Formula & Space group & System & Method & Formation energy at the VBM for charge state +1 [eV] \\
\hline
cubic Zn4B6O13 & I-43m & Ge on the B site (GeB), defect formation energy minimized over growth conditions & r²SCAN with HSE06 band edges & -1.90 \\